DFT results

- LiGa2Al3O8 (P4332), (210) surface: r2SCAN E_surf 1.92 J/m²
- PbHfS3 (Cmcm): HSE06, on the structure from r2SCAN+rVV10 high-frequency dielectric constant (HSE06) 8.82